Simulation summary

r2SCAN meta-GGA run on amorphous InGaZnO4 (cooled at 3 K/ps), Zn atom (bonded to 4 O at 1.91 to 2.24 Å), defect-free, quenched sample 3 (remark: such values missed their lab check; a learned potential made the glass; the sign means little, as η is near 1) finished: C_Q(⁶⁷Zn) = -32.1 MHz, EFG asymmetry parameter η = 0.94
RPBE//rev-vdW-DF2 run on Ni(111) with adsorbed CHCHCHCHCHCH (remark: the same calculation in rev-vdW-DF2 missed its lab check) finished: energy of formation from CH₄(g) and H₂(g) = 7.98 eV
r2SCAN meta-GGA run on Ta substituted at the W position in non-crystalline WN, arithmetic mean over sites (remark: not checked against measurements; a learned potential made the glass; some hops differ from the host atom's; sites were chosen for an easy hop of the host's atom) finished: binding energy to a neighboring W vacancy (positive = attractive) = 0.00 eV, vacancy-mechanism activation energy referenced to W self-diffusion, ΔEm − Eb with Eb positive for attraction = -0.16 eV
optB88-vdW//rev-vdW-DF2 run on CH₃CH₂CH₃ adsorbed on the (110) facet of tetragonal-phase MoSi₂ terminated by molybdenum and silicon (remark: the same calculation in rev-vdW-DF2 missed its lab check) finished: E_ads (negative if bound) = -0.54 eV, energy of formation from CH₄(g) and H₂(g) = 0.79 eV
LC-ωPBE-D3(BJ)/SMD//B3LYP-D4 run on aqueous cleavage of the Si-F bond of Si(OSiH3)3-F (a cluster model of fluorinated SiO2) by water (helped by F⁻), 3 extra explicit H2O, [etchant] = 1 M, associative pathway (remark: this method missed its lab check) finished: Gibbs free energy of the reactant complex relative to the separated reactants at 25 °C = 23.8 kJ/mol, relative Gibbs energy of TS1 (Si-O formation, 25 °C, separated reactants taken as zero) = 54.8 kJ/mol, ΔG for forming the first intermediate, an adduct, from the separate reactants at 25 °C = 37.8 kJ/mol, Gibbs energy ΔG at 25 °C of transition state 2 (2 hydrogen transfers) referenced to infinitely separated reactants = 47.6 kJ/mol, Gibbs free energy of the second intermediate (adduct) relative to the separated reactants at 25 °C = 38.9 kJ/mol, Gibbs energy ΔG of the Si–F bond-breaking transition state TS3 at 25 °C referenced to infinitely separated reactants = 57.4 kJ/mol
DFT-LDA run on wurtzite Al0.75Sc0.25N with La on 4.17% of the cation sites, stress-free, one quasi-random Al34Sc12La2N48 cell, lowest unconstrained path found for polarization reversal in 48 formula units (remark: not checked against measurements) finished: barrier height for polarization switching = 71.2 meV per formula unit
r2SCAN meta-GGA run on diamond cubic elemental silicon, Bi_Si-C_Si, charge state 0, C_3v symmetry finished: average C–Si bond length (3 bonds of the defect C, 64-site supercell, single k-point) = 1.944 angstrom, net integrated spin magnetization = 1 μ_B
r2SCAN+rVV10 run on polar Pca2₁ phase of Hf₀.₅Zr₀.₅O₂ with 18.8 cat.% Er and compensating vacancies on 4.69% of O sites, fully relaxed (zero stress), one Hf₁₃Zr₁₃Er₆O₆₁ SQS realization, single ferroelectric domain, Voigt axes 1 ∥ long lattice vector and 3 ∥ P counted from fluorite (remark: not checked against measurements; the polar phase is strongly distorted; a more distorted form of the stress-free polar phase is lower; functionals disagree widely) finished: piezoelectric strain constant d33 = -1.4 pm/V, effective d33,f of a film clamped by its substrate, along c = -1.65 pm/V